Computed values

At the r²SCAN+rVV10 level, Pb-doped m-HfO2 (P21/c), 3.12 cat% Pb, with 1.56% compensating O vacancies (fully relaxed Hf31PbO63 supercell, one special quasi-random structure) shows a mean Bader charge of Pb of 1.37 e, a mean Bader charge of Hf of 2.72 e and a mean Bader charge of O of -1.36 e.